r²SCAN+U gives rhombohedral V2Zr2ScF15 (R3c) a calculated bandgap of 1.65 eV. r²SCAN gives orthorhombic CdNi4P3 (Imm2) a modulus of rigidity (G) of 69 GPa and a tensile modulus of 182 GPa. r²SCAN gives rhombohedral AlBe2B2 (R-3m) a net spin moment of 0.00 μ_B/atom. r²SCAN+rVV10 gives ErBr3 (P-31m) an enthalpy of formation of -2.12 eV/atom. Measurements on ErBr3 (R-3) find a formation enthalpy of -205 kcal/mol (298 K).